Pb7Li4 (Immm)
functional: isotropic Eliashberg theory in PBEsol
isotropic Eliashberg Tc: 1.9 K